DFT results

formula; symmetry; functional; mean nearest-neighbour (NN) distance of lanthanum for a coordination number of 11 [Å]
Ga3Y2LaIn3; Amm2, no. 38; r²SCAN; 3.322